DFT results

OFR2 gives a vanadium substitutional on Ni (site 2 of 2) in Ni2O6SbSc (space group R3) (1 out of 8) a total magnetization of the cell of 1 μ_B and a largest local magnetic moment (spin contribution) of 2.275 μ_B.

DFT (PBEsol) predicts that an In substitutional on Ta (3-fold site) in hexagonal perovskite Ba5O15Ta4 (1 out of 4) has a total magnetization of the cell of 2 μ_B and a largest local magnetic moment (spin contribution) of 0.609 μ_B.

vdW-DF2 gives Nb substituting for Sn in Cu2CdSnSe3Te (space group P1) (1 in 5) (remark: doubtful: the moment doesn't fit the electron count, so bands are partly filled on this k-mesh) a total magnetization of the cell of 0.741 μ_B and a largest local magnetic moment (spin contribution) of 0.562 μ_B.

DFT (PBEsol) predicts that a neutral Ga-site vacancy (site 5 of 6) in Ga6P5Sb (space group P3m1) (simulation box of 48 atoms) (remark: doubtful: the moment doesn't fit the electron count, so bands are partly filled on this k-mesh) has a total magnetization of the cell of 0.555 μ_B and a largest local magnetic moment (spin contribution) of 0.049 μ_B.

PBEsol+SOC gives a Pb substitutional on In (site 2 of 2) in Cl6In2RbSc (space group R3) (1 out of 6) (remark: doubtful: the moment doesn't fit the electron count, so bands are partly filled on this k-mesh) a total magnetization of the cell of 0.511 μ_B, a largest local magnetic moment (spin contribution) of 0.159 μ_B and a highest atom-resolved orbital moment m_L in absolute value of 0.088 μ_B.

DFT-LDA predicts that a Na substitutional on Hf in tetragonal perovskite HfO3Sr (with 25% sodium) (remark: doubtful: the moment doesn't fit the electron count, so bands are partly filled on this k-mesh) has a total magnetization of the cell of 1.102 μ_B and a largest local magnetic moment (spin contribution) of 0.269 μ_B.

rSCAN gives a Br substitutional on Se in Ca4N2Se (space group Cmcm) (1 out of 4) a total magnetization of the cell of 0.926 μ_B and a largest local magnetic moment (spin contribution) of 0.165 μ_B.

vdW-DF-cx gives a neutral Sr-site vacancy (site 2 of 2) in Cu2O8Sr5 (space group I4/mmm) (simulation box of 45 atoms) (remark: doubtful: the moment doesn't fit the electron count, so bands are partly filled on this k-mesh) a total magnetization of the cell of 1.703 μ_B and a largest local magnetic moment (spin contribution) of 0.158 μ_B.

DFT (r2SCAN) predicts that a Nb substitutional on Ga in delafossite CuGaO2 (with 25% niobium) (remark: doubtful: the moment doesn't fit the electron count, so bands are partly filled on this k-mesh) has a total magnetization of the cell of 1.823 μ_B and a largest local magnetic moment (spin contribution) of 1.253 μ_B.

mBJ gives a B substitutional on C in CFSr (space group C2/m) (1 out of 8) a total magnetization of the cell of 1 μ_B and a largest local magnetic moment (spin contribution) of 0.758 μ_B.

hybrid DFT (HSE06) predicts that a neutral Br-on-Sb antisite defect in Br3Ca3Sb (space group Pm-3m) (simulation box of 28 atoms) (remark: doubtful) has a total magnetization of the cell of 0.249 μ_B and a largest local magnetic moment (spin contribution) of 0.009 μ_B.

DFT (r2SCAN) gives Pb substituting for Bi in Cu2BiO4 (space group C2/c) (1 in 4) (remark: doubtful: two programs disagree under PBEsol) a total magnetization of the cell of 2.398 μ_B.